First-principles data

| crystal | space group | case | functional | result |
|---|---|---|---|---|
| TiCaSrO4 | Cmcm | on the lattice of SrCaGeO4 | r2SCAN | shear modulus (VRH average) 93.96 GPa; isotropic Young's modulus in the Voigt–Reuss–Hill (VRH) scheme 241.0 GPa; ν (Hill average) 0.283; speed of sound (longitudinal, polycrystalline) 8.225 km/s; transverse wave speed cT in a polycrystalline solid 4.527 km/s |
| TlSrO6I | P312 | -3% uniaxial strain along [1-100] | HSE06 | cell parameter a 5.406 Å; lattice constant c 5.279 Å; calculated density 6.259 g cm⁻³; mean nearest-neighbour (NN) spacing 1.982 Å; shortest I nearest-neighbour distance 1.865 Å; maximum first-shell bond length around iodine 1.881 Å |